Calculated properties

With DFT-r2SCAN, we obtain for Ti12Sb3Te (Pmmm) a Ti 3d PDOS per atom integrated over occupied states of 3.1, an occupied Ti 3d band center relative to the Fermi level of -1.32 eV, a Sb 5s PDOS per atom integrated over occupied states of 1.5, an occupied Sb 5s band center relative to the Fermi level of -10.68 eV, a Sb 5p PDOS per atom integrated over occupied states of 3.8 and an occupied Sb 5p band center relative to the Fermi level of -4.12 eV.
With r2SCAN+rVV10, we obtain for NpH2Br6 (Pnnm) a Np 6d PDOS per atom integrated over occupied states of 2.2, a Np 5f PDOS per atom integrated over occupied states of 3.9, a barycentre of the filled part of the Np 5f band referenced to the valence band edge E_v of -0.74 eV, a H 1s PDOS per atom integrated over occupied states of 0.6, a barycentre of the filled part of the H 1s band referenced to the valence band edge E_v of -5.59 eV and a Br 4p PDOS per atom integrated over occupied states of 5.2.
Calculations on monoclinic C23H38N2O (C2, #5) with r2SCAN+rVV10 yield a N 2p PDOS per atom integrated over occupied states of 3.4 and a barycentre of the filled part of the N 2p band referenced to the valence band edge E_v of -4.73 eV.
Calculations on orthorhombic AgAsSe (Pnma, #62) with r2SCAN+rVV10 yield an Ag 4d PDOS per atom integrated over occupied states of 9.8, an occupied Ag 4d band center relative to the Fermi level of -4.28 eV, an As 4s PDOS per atom integrated over occupied states of 1.7, an occupied As 4s band center relative to the Fermi level of -11.62 eV, an As 4p PDOS per atom integrated over occupied states of 3.2 and a Se 4p PDOS per atom integrated over occupied states of 4.6.
Calculations on trigonal Ca3Pd2Zn2P4 (P-3m1, #164) with DFT-r2SCAN yield a Pd 4d PDOS per atom integrated over occupied states of 9.4, an occupied Pd 4d band center relative to the Fermi level of -3.31 eV, a Zn 3d PDOS per atom integrated over occupied states of 10, an occupied Zn 3d band center relative to the Fermi level of -7.20 eV, a P 3p PDOS per atom integrated over occupied states of 4.5 and an occupied P 3p band center relative to the Fermi level of -2.79 eV.
Calculations on tetragonal Mg6CuAg (I4/mmm, #139) with DFT-r2SCAN yield a Cu 3d PDOS per atom integrated over occupied states of 9.9, an occupied Cu 3d band center relative to the Fermi level of -3.17 eV, an Ag 4d PDOS per atom integrated over occupied states of 9.9 and an occupied Ag 4d band center relative to the Fermi level of -5.73 eV.
With r2SCAN+U, we obtain for Na2MnP2O7 (P-1) a Mn 3d PDOS per atom integrated over occupied states of 5.2, a barycentre of the filled part of the Mn 3d band referenced to the valence band edge E_v of -1.88 eV, a P 3p PDOS per atom integrated over occupied states of 1.1, a barycentre of the filled part of the P 3p band referenced to the valence band edge E_v of -6.26 eV, an O 2p PDOS per atom integrated over occupied states of 5.1 and a barycentre of the filled part of the O 2p band referenced to the valence band edge E_v of -3.92 eV.
Calculations on tetragonal La2Pd3AlSi4 (P-4m2, #115) with DFT-r2SCAN yield an Al 3p PDOS per atom integrated over occupied states of 2.1, an occupied Al 3p band center relative to the Fermi level of -4.27 eV, a Si 3p PDOS per atom integrated over occupied states of 2.8 and an occupied Si 3p band center relative to the Fermi level of -3.36 eV.
Calculations on orthorhombic NiHfTe (Cmcm, #63) with r2SCAN+rVV10 yield a Ni 3d PDOS per atom integrated over occupied states of 8.8, an occupied Ni 3d band center relative to the Fermi level of -2.40 eV, a Hf 5d PDOS per atom integrated over occupied states of 3.1, an occupied Hf 5d band center relative to the Fermi level of -2.84 eV, a Te 5s PDOS per atom integrated over occupied states of 1.8 and an occupied Te 5s band center relative to the Fermi level of -11.67 eV.
Calculations on rhombohedral Fe3W(PO4)6 (R3, #146) with r2SCAN+U yield a Fe 3d PDOS per atom integrated over occupied states of 5.6, an occupied Fe 3d band center relative to the Fermi level of -5.68 eV, a W 5d PDOS per atom integrated over occupied states of 3.0, an occupied W 5d band center relative to the Fermi level of -5.58 eV, a P 3p PDOS per atom integrated over occupied states of 1.0 and an occupied P 3p band center relative to the Fermi level of -5.09 eV.
Calculations on La2Ni4GaAs3 (P-4m2) with DFT-r2SCAN yield a La 5d PDOS per atom integrated over occupied states of 2.3, an occupied La 5d band center relative to the Fermi level of -2.96 eV, a La 4f PDOS per atom integrated over occupied states of 0.2, an occupied La 4f band center relative to the Fermi level of -1.94 eV, a Ni 3d PDOS per atom integrated over occupied states of 8.9 and an occupied Ni 3d band center relative to the Fermi level of -1.95 eV.
Calculations on C4H6LiN3O6 (P-1) with r2SCAN+rVV10 yield a C 2p PDOS per atom integrated over occupied states of 2.3, a barycentre of the filled part of the C 2p band referenced to the valence band edge E_v of -5.51 eV, an O 2p PDOS per atom integrated over occupied states of 4.8, a barycentre of the filled part of the O 2p band referenced to the valence band edge E_v of -2.78 eV, a N 2p PDOS per atom integrated over occupied states of 3.3 and a barycentre of the filled part of the N 2p band referenced to the valence band edge E_v of -4.15 eV.
With r2SCAN+U, we obtain for monoclinic NaCuAsO4 (P21/c, #14) a Cu 3d PDOS per atom integrated over occupied states of 9.2, a barycentre of the filled part of the Cu 3d band referenced to the valence band edge E_v of -3.15 eV, an As 4s PDOS per atom integrated over occupied states of 0.5, a barycentre of the filled part of the As 4s band referenced to the valence band edge E_v of -8.52 eV, an As 4p PDOS per atom integrated over occupied states of 1.2 and a barycentre of the filled part of the As 4p band referenced to the valence band edge E_v of -4.73 eV.
Calculations on ScGaTe2 (R-3m) with r2SCAN+rVV10 yield a Sc 3d PDOS per atom integrated over occupied states of 1.7, an occupied Sc 3d band center relative to the Fermi level of -3.10 eV, a Ga 4s PDOS per atom integrated over occupied states of 1.8, an occupied Ga 4s band center relative to the Fermi level of -4.93 eV, a Ga 4p PDOS per atom integrated over occupied states of 1.3 and a Te 5s PDOS per atom integrated over occupied states of 1.7.
With r2SCAN+U, we obtain for monoclinic BaCuFeF7 (C2, #5) a Ba 5p PDOS per atom integrated over occupied states of 6.0, a barycentre of the filled part of the Ba 5p band referenced to the valence band edge E_v of -9.72 eV, a Cu 3d PDOS per atom integrated over occupied states of 9.1, a barycentre of the filled part of the Cu 3d band referenced to the valence band edge E_v of -2.80 eV, a Fe 3d PDOS per atom integrated over occupied states of 5.5 and a barycentre of the filled part of the Fe 3d band referenced to the valence band edge E_v of -5.83 eV.
Calculations on orthorhombic K2GeBr4 (Fdd2, #43) with r2SCAN+rVV10 yield a K 3p PDOS per atom integrated over occupied states of 6.0, a barycentre of the filled part of the K 3p band referenced to the valence band edge E_v of -12.41 eV, a Ge 4s PDOS per atom integrated over occupied states of 1.9, a barycentre of the filled part of the Ge 4s band referenced to the valence band edge E_v of -5.78 eV, a Ge 4p PDOS per atom integrated over occupied states of 1.7 and a Br 4p PDOS per atom integrated over occupied states of 5.5.
Calculations on orthorhombic In5Sn2Bi (Pbam, #55) with DFT-r2SCAN yield an In 5s PDOS per atom integrated over occupied states of 1.4, an occupied In 5s band center relative to the Fermi level of -4.62 eV, an In 5p PDOS per atom integrated over occupied states of 1.6, a Sn 5s PDOS per atom integrated over occupied states of 1.4, an occupied Sn 5s band center relative to the Fermi level of -6.90 eV and a Sn 5p PDOS per atom integrated over occupied states of 2.5.
Calculations on triclinic C8H12IN3 (P-1, #2) with r2SCAN+rVV10 yield a C 2p PDOS per atom integrated over occupied states of 2.8, a barycentre of the filled part of the C 2p band referenced to the valence band edge E_v of -5.88 eV, a H 1s PDOS per atom integrated over occupied states of 0.7, a barycentre of the filled part of the H 1s band referenced to the valence band edge E_v of -6.32 eV, a N 2p PDOS per atom integrated over occupied states of 3.2 and a barycentre of the filled part of the N 2p band referenced to the valence band edge E_v of -5.41 eV.
Calculations on orthorhombic Lu2Ir3Si5 (Ibam, #72) with DFT-r2SCAN yield a Lu 5d PDOS per atom integrated over occupied states of 2.3, an occupied Lu 5d band center relative to the Fermi level of -3.34 eV, a Lu 4f PDOS per atom integrated over occupied states of 14, an occupied Lu 4f band center relative to the Fermi level of -5.06 eV, an Ir 5d PDOS per atom integrated over occupied states of 8.1 and an occupied Ir 5d band center relative to the Fermi level of -3.85 eV.
Calculations on cubic BaPt4In (F-43m, #216) with DFT-r2SCAN yield an In 5p PDOS per atom integrated over occupied states of 1.7 and an occupied In 5p band center relative to the Fermi level of -3.76 eV.
Calculations on monoclinic UPt2Si2 (C2/m, #12) with DFT-r2SCAN yield a U 6d PDOS per atom integrated over occupied states of 2.7, an occupied U 6d band center relative to the Fermi level of -3.48 eV, a U 5f PDOS per atom integrated over occupied states of 3.0, an occupied U 5f band center relative to the Fermi level of -0.65 eV, a Pt 5d PDOS per atom integrated over occupied states of 8.9 and an occupied Pt 5d band center relative to the Fermi level of -4.45 eV.
Calculations on cubic CsEuCl3 with r2SCAN+rVV10 yield a Cs 5p PDOS per atom integrated over occupied states of 6.0, a barycentre of the filled part of the Cs 5p band referenced to the valence band edge E_v of -10.76 eV, a Eu 5d PDOS per atom integrated over occupied states of 1.0, a barycentre of the filled part of the Eu 5d band referenced to the valence band edge E_v of -5.87 eV, a Eu 4f PDOS per atom integrated over occupied states of 7.0 and a barycentre of the filled part of the Eu 4f band referenced to the valence band edge E_v of -0.14 eV.
With DFT-r2SCAN, we obtain for Rb2SnW3O12 (C2) a W 5d PDOS per atom integrated over occupied states of 3.1, a barycentre of the filled part of the W 5d band referenced to the valence band edge E_v of -4.02 eV, an O 2p PDOS per atom integrated over occupied states of 4.9 and a barycentre of the filled part of the O 2p band referenced to the valence band edge E_v of -2.18 eV.
Calculations on triclinic KScHBP2O9 (P-1, #2) with DFT-r2SCAN yield a K 3p PDOS per atom integrated over occupied states of 6.0, a barycentre of the filled part of the K 3p band referenced to the valence band edge E_v of -10.90 eV, a Sc 3d PDOS per atom integrated over occupied states of 1.1, a barycentre of the filled part of the Sc 3d band referenced to the valence band edge E_v of -3.22 eV, a H 1s PDOS per atom integrated over occupied states of 0.3 and a barycentre of the filled part of the H 1s band referenced to the valence band edge E_v of -6.43 eV.